First-principles data

Compound; Symmetry; Theory; Remark; Enthalpy of mixing ΔH_mix from the I-4 end members GaB4P4Sb and GaB4As4Sb [meV per atom]
triclinic GaB4AsP3Sb; P1; HSE06; doubtful: it includes the strain energy of another functional's geometry; 2.297
triclinic GaB4As2P2Sb; P1; r2SCAN+rVV10+SOC; -; 2.422